Calculated properties

CuHgMn2O6 in C2/m, monoclinic by r2SCAN+U -> bulk modulus K 81 GPa
SnS2O6F2 in P21/c by r2SCAN+rVV10 -> bulk modulus K 20 GPa
Ga3S4 in Fd-3m, cubic by r2SCAN -> bulk modulus K 80 GPa
Li2FeSiS4 in Pmn21 by r2SCAN -> bulk modulus K 47 GPa
gamma-molybdenum monocarbide in P-6m2, hexagonal by r2SCAN+rVV10 -> bulk modulus K 370 GPa
Ho3Pt4 in R-3, rhombohedral by r2SCAN -> bulk modulus K 128 GPa
PaIr3 in Pm-3m, cubic by r2SCAN -> bulk modulus K 275 GPa
BaPtGe3 in I4mm, tetragonal by r2SCAN -> bulk modulus K 84 GPa